Computed values

In3Ga2AlP6 (C2)
functional: DFT-PBEsol
lowest optical phonon at the zone centre (negative if imaginary): 75.10 cm⁻¹

alpha2-Ti3Al, -2.25% biaxial strain in the (0001) plane
functional: DFT-r2SCAN
lowest optical phonon at the zone centre (negative if imaginary): 156.4 cm⁻¹

Y3C2Br (P-3m1), +0.75% biaxial strain in the (0001) plane
functional: DFT (LDA)
lowest optical phonon at the zone centre (negative if imaginary): -155.8 cm⁻¹

NbZr3O8 (I4/mmm)
functional: DFT-r2SCAN
lowest optical phonon at the zone centre (negative if imaginary): -206.3 cm⁻¹